First-principles data

Task: estimate the HSE06 result for the (10-11) face of BaBi2O6 (space group P-31m) (7.4 Å film).
Answer: mean nearest-neighbour (NN) spacing 2.107 angstrom, separation of the film's two opposite outermost atomic planes 5.801 angstrom and shortest nearest-neighbor distance 1.954 angstrom